Crystal & Space group & Case & Functional & Remark & Result \\
\hline
(010)-oriented TaNi₄Ga surface & C2/m & 11.7 Å film & DFT-HSE06 & doubtful: it includes the strain energy of another functional's geometry & surface energy 2.35 J/m2 \\
(001)-oriented AuAlS₂ surface & C2/c & 11.7 Å film & r²SCAN+SOC & - & ionization energy 5.72 eV \\
Zr₅Si₃N & P6₃/mcm & Nb replacing Zr (8-fold site), 1 in 20 & DFT-PBEsol & - & substitution energy -0.04 eV \\
TaRu₂Fe & Fm3̄m & neutral Ru-site vacancy, 32-atom cell & DFT-r2SCAN & - & spin polarisation near the Fermi level -23.10 %; net spin moment of the cell 35.97 μB; largest spin moment on one atom 3.422 μB \\
MgCd₂S₃ & Cm & neutral Cd-site vacancy (site 2 of 4), 36-atom cell, from the pure elements & DFT (LDA) & doubtful: it includes the strain energy of another functional's geometry & formation energy 4.49 eV \\
Fe₂Co₃Pt₅ & P4/mmm & - & WC & - & density of states within about 0.4 eV of the Fermi level 1.063 states/eV per atom; spin polarisation near the Fermi level -48.83 %; largest spin moment on one atom 2.814 μB \\
Zr5Sb3 & P63/mcm & neutral Zr interstitial, 32-atom cell & DFT (LDA) & - & density of states within about 0.4 eV of the Fermi level 0.753 states/eV per atom \\
HfTa₂NbC₄ & R3m & Pb replacing Hf, 1 in 4 & vdW-DF-cx & - & density of states within about 0.4 eV of the Fermi level 0.329 states/eV per atom \\
(110)-oriented Zr₃NbN₃ surface & Cmcm & 12.6 Å film & DFT-PBEsol & - & work function 3.20 eV \\
SrCu₃Ge₂ & P6₃/mmc & neutral Sr self-interstitial, 36-atom cell & r²SCAN+SOC & - & density of states within about 0.4 eV of the Fermi level 0.367 states/eV per atom \\
B7N5P2 & R3m & - & DFT-HSE06 & - & density of states within about 0.4 eV of the Fermi level 0.034 states/eV per atom \\
(112̄0)-oriented SrCaRhGa surface & R3m & 10.6 Å film & DFT-PBEsol & - & surface energy 0.80 J/m2 \\
(110)-oriented CsCl-type LuCd surface & - & 12.8 Å film & DFT-HSE06 & - & work function 3.90 eV \\
UReB₃ & P6₃/mmc & Zr replacing U, 1 in 6 & DFT-r2SCAN & - & lattice constant a 5.053 Å; lattice constant c 5.078 Å; mean distance from the doped site to its 12 nearest neighbours 2.638 Å; change in volume per atom -0.697 % \\
Cs2CaF4 & I4/mmm & - & HSEsol & - & calculated smallest direct gap 8.097 eV \\
KScTi₂O₆ & C2/c & - & DFT-PBEsol & - & volume 15.7 Å³/atom \\
Ti₂Rh₃ & - & (001) film, about 8 Å thick, with Ni for the outermost Rh & DFT-r2SCAN & - & work function 4.96 eV \\
BaMnCoP₂ & I4̄m2 & - & PET-OMat-S (machine-learned potential) & without LO-TO splitting & highest zone-center phonon frequency 405 cm-1 \\
Sr₂SnO₄ & P4₂/ncm & Ru replacing Sr, 1 in 8 & EV93 & - & net spin moment of the cell 4 μB; largest spin moment on one atom 3.112 μB \\
Ta₅RhPt₄ & P4/mmm & - & r²SCAN+rVV10+SOC & - & calculated band gap 0.00 eV \\
MgGa₂ & Fd3̄m & neutral Mg-site vacancy, 48-atom cell, Ga-rich & r²SCAN+SOC & - & formation energy 0.40 eV \\
(110)-oriented NbRhSb surface & F4̄3m & 8.7 Å film & DFT-PBEsol & - & surface energy 1.18 J/m2 \\
TiTaSn₄ & I4/mcm & neutral Sn self-interstitial, 24-atom cell & r²SCAN+SOC & - & density of states within about 0.4 eV of the Fermi level 0.484 states/eV per atom \\
RbKAuSb & Ama2 & neutral K-site vacancy, 32-atom cell & DFT (LDA) & doubtful & net spin moment of the cell 0.009 μB; largest spin moment on one atom 0.001 μB \\
RbPbTlBr₆ & P312 & - & PET-OMAD-S (machine-learned potential) & - & volume 39.2 Å³/atom \\
(101̄0)-oriented In₂Sn₇ surface & P3̄1m & 19.7 Å film & BEEF-vdW & - & work function 4.14 eV \\
(110)-oriented Nb₂VMo surface & Fm3̄m & 4.5 Å film & BLYP & - & work function 3.57 eV \\
SnBiSe & P3m1 & sheet, 2 layers & DFT (LDA) & doubtful & work function 3.73 eV \\
SrMg₂YAu₄ & R3̄m & neutral Au on the Mg site, 32-atom cell, from the pure elements & OFR2 & doubtful: it includes the strain energy of another functional's geometry & formation energy 0.23 eV \\
BeAg₂SnS₄ & I4̄ & - & DFT-HSE06 & - & volume 21.3 Å³/atom \\
(100)-oriented ordered In₀.₂Al₀.₈P₀.₄As₀.₆ surface & Imm2 & 8.0 Å film & DFT-HSE06 & - & ionization energy 5.61 eV \\
scheelite-type SrMoO₄ & - & H replacing O, 2.5% H & r²SCAN+D3(BJ)-ATM & doubtful: differences from other cells or methods may come from unequal k-meshes, smearings or other settings & largest spin moment on one atom 0.451 μB \\